[LDA] Ir1 O4 Rb4 in C2/m, neutral Rb vacancy defect (Vac_Rb) (6-fold site), 36-atom supercell: total magnetization of the cell = 11 μB, largest atomic spin magnetic moment = 1.462 μB
[HSE06+D3(BJ)] Mo1 Nb1 Se8 W2 in Cm, neutral W vacancy defect (Vac_W) (site 1 of 2), 24-atom supercell: near-Fermi-level density of states (DOS, window half-width ≈ 0.4 eV) = 0.049 states/eV per atom
[HSE06] (11-20) O4 Pu1 Sr1 surface in R-3m, t_film = 3.9 Å: net spin moment = 0.33 μ_B/atom
[SG4] Al1 Ni1 Sc2 in Pmm2: near-Fermi-level density of states (DOS, window half-width ≈ 0.4 eV) = 0.664 states/eV per atom
[r²SCAN] Cd3 Mg2 S3 Te2 in Cm, neutral S vacancy defect (Vac_S) (site 1 of 3), 30-atom supercell: avg. 1NN radial relaxation around the defect (+ outward, − inward) = -0.070 Å, largest host-atom relaxation distance = 0.428 Å
[HSE03] (110) In1 Se4 Sn3 surface in P4/mmm, t_film = 11.8 Å: electron work function = 4.05 eV
[r²SCAN] Hf1 W1 Zn4 in F-43m (remark: doubtful: the average over energy may be far from the value at the Fermi level itself, and can even change the other way): near-Fermi-level density of states (DOS, window half-width ≈ 0.4 eV) = 0.566 states/eV per atom
[LDA] Bi2Te3-type In2Te3, Na on the In site (Na_In), site fraction 1/14 (remark: doubtful: it includes the strain energy of another functional's geometry): substitution energy E_sub = 0.24 eV
[TASK] SnCl2 in C2/m, sheet, 2 layers: E_vac − E_CBM = 2.79 eV
[HSE06+D3(BJ)] Ga4 In2 S3 Se2 Te1 in Cm: computed E_gap = 1.87 eV
[OFR2] Ag1 Au4 in I4/mmm, neutral Au vacancy defect (Vac_Au) (next to 12 Au), supercell of 25 atoms, under silver-rich conditions (remark: doubtful: it includes the strain energy of another functional's geometry): E_f = 0.61 eV
[r²SCAN] (100) Ge2 Sn1 surface in C2/m, 6.3 Å slab, dangling bonds saturated with H: IP = 4.78 eV
[PET-OMAD-S (machine-learned potential)] Cd2HgSeTe2 in Cm, neutral Te vacancy (next to 2 Cd and 2 Hg), 36-atom cell, from the pure elements: E_f = 1.67 eV
[r²SCAN+D3(BJ)+SOC] Ru1 Ta1 Ti4 in C2/m: near-Fermi-level density of states (DOS, window half-width ≈ 0.2 eV) = 1.074 states/eV per atom
[optPBE-vdW] (001) Ca2 Ru1 Si2 surface in C2/m, t_film = 8.8 Å: electron work function = 3.20 eV
[PBEsol] Al4 Fe1 Mn8 V3 in Pm-3m (remark: doubtful): near-Fermi-level density of states (DOS, window half-width ≈ 0.4 eV) = 0.790 states/eV per atom, spin polarization around the Fermi energy = -50.70 %, largest atomic spin magnetic moment = 1.387 μB, mixing enthalpy with respect to Fm-3m Mn2FeAl and Fm-3m Mn2VAl = -13.75 meV atom⁻¹